DFT results

## amorphous Al₂O₃/bixbyite In₂O₃(001) interface with one nearby In atom replaced by W, 0.9 Å into the bixbyite In2O3 from interface 1
HSE results
remark: one site in one model; this method missed its lab check
+3/+2 ionization level above the VBM of bixbyite In₂O₃: 2.51 eV